Computed values

| crystal | case | theory | remark | result |
|---|---|---|---|---|
| amorphous SiO2 surface with an F coverage of 4.1 nm⁻² | ligand transfer F* + AlCl3 → Cl* + AlFCl2, which hands Cl to a top Si atom (originally bonded to 3 O and 1 F), 1.45 nm² cell | HSE06-D3(BJ)//r2SCAN+rVV10 | r2SCAN+rVV10 missed its lab check on barriers; a higher saddle may lie on the way; one patch of a glass that a learned potential made; the surface is metastable, as it has a lower form | activation barrier (from the adsorbed state) 1.11 eV; transition-state energy (relative to the separated reactants) 0.17 eV; reverse barrier (from the adsorbed products) 0.85 eV; overall barrier (largest rise from any state to a later one, desorption included) 1.25 eV |
| fluorinated α-Al2O3(0001), with 15.3 F per nm² | ligand transfer F* + In(CH3)3 → CH3* + InF(CH3)2, which hands CH3 to a top Al atom (originally bonded to 3 O and 3 F), 1.37 nm² cell | HSE06-D3(BJ)//r2SCAN+rVV10 | r2SCAN+rVV10 missed its lab check on barriers | activation barrier (from the adsorbed state) 1.47 eV; transition-state energy (relative to the separated reactants) 0.92 eV; reverse barrier (from the adsorbed products) 0.56 eV; overall barrier (largest rise from any state to a later one, desorption included) 2.13 eV |
| otherwise clean Si(001) surface in its 2×1 reconstruction under −1.5% in-plane strain | reaction SiH2Cl* → SiHCl* + H* (decomposition of an adsorbed fragment; the group's H moves to a surface Si atom that is three or more bonds from its site, and its Si atom bonds to a surface Si atom that is two bonds from its site) at the two atoms of one dimer (Si-SiH2Cl and Si-Cl), 2.29 nm² cell | RPBE//r2SCAN+rVV10 | r2SCAN+rVV10 missed its lab check on barriers; a bare dimer is flat rather than buckled in some state; a spin crossing wasn't calculated; the reference surface relaxed to a lower form | activation barrier 1.12 eV; reverse barrier 1.26 eV |
| Br-terminated Ge(100)-(2×1), one Br per dimer atom | etch step (*Ge)GeBr3 + F(g) → *Ge• + GeBr3F(g) (F• breaking the last Ge-Ge back bond; once the site has reacted with 2 Br2), 1.28 nm² cell | HSE06-D3(BJ)//r2SCAN+rVV10 | this method missed its lab check on barriers; includes the strain of a crowded layer; semilocal DFT tends to lower or remove radicals' barriers | activation barrier (from the adsorbed state) 0.12 eV; transition-state energy (relative to the separated reactants) -0.60 eV |
| a-Si3N4 with coverages of 4.3 nm⁻² for F and 4.3 nm⁻² for NH | etch step (*N)SiF3 + HF(g) + H2O(g) → *NH + H2O(g) + SiF4(g) (HF breaking the last Si-N back bond, with H2O as the proton's relay; once the site has reacted with 2 HF), at the Si that starts bonded to F at 1.57, F at 1.57, F at 1.58 and N at 1.68 Å, whose 1.68 Å bond breaks, 1.16 nm² cell | r2SCAN+rVV10 | this method missed its lab check on barriers; a higher saddle may lie on the way; its edge-sharing tetrahedra may be unusually reactive; one patch of a glass that a learned potential made; one site of one small amorphous model; the reference surface relaxed to a lower form; the surface is metastable, as it has a lower form | activation barrier (from the adsorbed state) 1.02 eV; transition-state energy (relative to the separated reactants) -0.18 eV; reverse barrier (from the adsorbed products) 1.55 eV; overall barrier (largest rise from any state to a later one, desorption included) 1.31 eV |